Calculated properties

| formula | symmetry | system | experiment | functional | result |
|---|---|---|---|---|---|
| ekanite (Ca2ThSi8O20) | - | - | refractive index 1.568 (ekanite, single crystal, at 589 nm, along c) | HSE06 hybrid DFT | electronic contribution to the dielectric constant 2.56; refractive index 1.60; n_max − n_min 0.012; below-gap reflectance 0.053; α_el 34.3 Å³ per formula unit |
| ordered Hg0.125Cd0.875Te | No. 216 | - | - | r2SCAN meta-GGA | per-axis u_rms of Cd at T = 0 K 4.9 pm; per-axis u_rms of Cd at T = 300 K 15.3 pm; per-axis u_rms of Te at T = 0 K 4.3 pm; per-axis u_rms of Te at T = 300 K 13.2 pm; per-axis u_rms of Hg at T = 0 K 4.7 pm; per-axis u_rms of Hg at T = 300 K 18.2 pm |
| CuBS2 | P21 | - | - | r2SCAN meta-GGA | E above hull 68 meV atom⁻¹; E_coh per atom 4.38 eV per atom; ρ_calc 3.64 g/cm³ |
| ruarsite (RuAsS) | - | at 600 K | - | r2SCAN meta-GGA | ω at 50% κ_ph accumulation (100 nm grains) 115 cm^-1; ω at 90% κ_ph accumulation (100 nm grains) 195 cm^-1 |
| AgBiIn4S8 | No. 160 | - | - | r2SCAN meta-GGA | maximum polar LO phonon wavenumber 342 cm^-1 |
| α-Sr2P2O7 | - | - | - | r2SCAN meta-GGA | electronic contribution to the dielectric constant 2.57; lattice contribution to the permittivity ε_latt 6.38; refractive index 1.60; n_max − n_min 0.015; below-gap reflectance 0.054; α_el 13.0 Å³ per formula unit |
| ZnGeAsP | I212121 | holes | - | HSE06 + spin-orbit coupling | highest power factor normalised by the relaxation time at 300 K with a Seebeck coefficient of magnitude no less than 100 microvolts per K 8.3 ×10¹⁰ W/(m K² s); highest power factor normalised by the relaxation time at 600 K with a Seebeck coefficient of magnitude no less than 100 microvolts per K 34 ×10¹⁰ W/(m K² s) |
| Na(C2H5O2N)(NO3) | No. 9 | holes | - | r2SCAN + spin-orbit coupling | thermopower at 900 K for a doping level of 1e+18 cm⁻³ 761 uV/K; thermopower at 900 K for a doping level of 1e+19 cm⁻³ 563 uV/K; thermopower at 900 K for a doping level of 1e+20 cm⁻³ 364 uV/K; thermopower at 900 K for a doping level of 1e+21 cm⁻³ 163 uV/K |